Calculations on the point defect Na_i in low quartz (silica) (charge 0, spin 1/2, about C1 symmetry, nucleus: O with 2 Si at 1.60 to 1.61 Å, 3.75 Å from the atom with the most spin) with HSE (remark: this charge is never the stable one) yield a ¹⁷O A-tensor eigenvalue of smallest magnitude of -10.0 MHz, a ¹⁷O principal hyperfine coupling constant (middle by magnitude) of -10.1 MHz, a principal component of A(¹⁷O) with the largest absolute value of -13.0 MHz and an A_iso^core(¹⁷O) of 0.41 MHz.
With HSE, we obtain for the point defect As_Al in corundum (alumina) (charge -3, spin 1/2, about C1 symmetry, nucleus: O with 3 Al at 1.81 to 1.85 Å and 1 As at 1.99 Å, 1.99 Å from the atom with the most spin) (remark: this charge is never the stable one) a ¹⁷O A-tensor eigenvalue of smallest magnitude of -39.8 MHz, a ¹⁷O principal hyperfine coupling constant (middle by magnitude) of -40.7 MHz, a principal component of A(¹⁷O) with the largest absolute value of -71.9 MHz and an A_iso^core(¹⁷O) of 7.11 MHz.
Calculations on the point defect La_Hf in monoclinic hafnium oxide (charge +2, spin 3/2, about C1 symmetry, nucleus: O with 3 Hf at 2.09 to 2.24 Å and 1 O at 2.31 Å, 5.25 Å from the atom with the most spin) with HSE (remark: a lower, rearranged state exists) yield a ¹⁷O A-tensor eigenvalue of smallest magnitude of 3.83 MHz, a ¹⁷O principal hyperfine coupling constant (middle by magnitude) of 4.30 MHz, a principal component of A(¹⁷O) with the largest absolute value of -62.1 MHz and an A_iso^core(¹⁷O) of 18.9 MHz.
With HSE, we obtain for the H_i–O_i pair in m-zirconia (charge 0, spin 1/2, about C1 symmetry, nucleus: O with 1 H at 0.97 Å and 3 Zr at 2.28 to 2.40 Å, part of the defect, 2.04 Å from the atom with the most spin) (remark: this charge is never the stable one) a ¹⁷O A-tensor eigenvalue of smallest magnitude of -34.4 MHz, a ¹⁷O principal hyperfine coupling constant (middle by magnitude) of -35.9 MHz, a principal component of A(¹⁷O) with the largest absolute value of -164 MHz and an A_iso^core(¹⁷O) of 36.0 MHz.